Simulation summary

monoclinic Ga1 K1 O12 Pb5 (space group C2/m) / G₀W₀@r2SCAN / calculated G0W0 band gap 1.85 eV
rhombohedral H1 La1 O4 Se1 Y2 (space group R-3m) / G₀W₀@r2SCAN / calculated G0W0 band gap 4.27 eV